First-principles data

The (110) surface of zinc blende ZnO (9.7 Å thick) was studied in DFT (LDA), where its electron affinity χ equals 5.13 eV. Experiment gives ZnO (P63mc) an electron affinity of 4.2 eV (approximate value).